DFT-PBEsol gives Al2B2P3As (P3m1) a Debye temperature ΘD from the average sound velocity of 544.5 K.

DFT-HSE06 gives Zr2B3 (Cmcm, no. 63) a Debye temperature ΘD from the average sound velocity of 829.1 K.

DFT-PBEsol predicts that NiCaSi3 (Cmmm, no. 65) has a Debye temperature ΘD from the average sound velocity of 571.8 K.

DFT-PBEsol predicts that MoTi (Pmmn, no. 59) has a Debye temperature ΘD from the average sound velocity of 412.3 K.

DFT-r2SCAN predicts that Zn5Mg2S7 (R3m, no. 160) has a Debye temperature ΘD from the average sound velocity of 355.2 K.

DFT-PBEsol predicts that GaNiRhMn (Pmmm, no. 47) has a Debye temperature ΘD from the average sound velocity of 411.2 K.

DFT-PBEsol gives ZrKS2 (R-3m, no. 166) a Debye temperature ΘD from the average sound velocity of 380.8 K.

PET-OMat-S (machine-learned potential) predicts that In3Al3N3P2As (P1, no. 1) has a Debye temperature ΘD from the average sound velocity of 379.0 K.